Calculated properties

Ta5GaB2 (space group I4/mcm) was studied in r2SCAN, where its d component of the Ta-projected density of states at EF equals 0.549 per eV per Ta atom.
Within r2SCAN, the (110) surface of Ti2Ge3 (space group Cmce) is found to have a surface formation energy of 1.28 J m-2.